Simulation summary

* MgCdGe2As4 (space group I-4): HSE06 theoretical band gap 1.11 eV
* Tl2SnSb2Se6 (space group P-3): r²SCAN+rVV10 shear modulus 14 GPa, Young's modulus 37 GPa
* As (space group I-43m): HSE06 theoretical band gap 2.80 eV; vs measured: As (amorphous): band gap 1.18 eV (300 K)
* Mn5O8 (space group C2/m, no. 12), (100)-oriented surface: r2SCAN ionization energy 4.36 eV
* Bi8S3 (space group R-3m, no. 166): r²SCAN+rVV10 bulk modulus 37 GPa
* Cu2NiSiO5 (space group C2/c): r²SCAN+U density 5.15 g/cm³, energy above competing phases 208 meV/atom
* Ga11Fe4Mn9 (space group Cmmm, no. 65), (010)-oriented surface: r2SCAN surface energy 1.44 J/m²
* RhMo5V6 (space group Immm, no. 71): r2SCAN magnetic moment 0.00 μB per atom